| formula | symmetry | case | method | calculated largest gap near EF [eV] | calculated energy gap between occupied and unoccupied states [eV] |
|---|---|---|---|---|---|
| B4N3P | Amm2, no. 38 | neutral P_B (next to 2 N), simulation box of 64 atoms | HSE06 | 1.193 | 1.193 |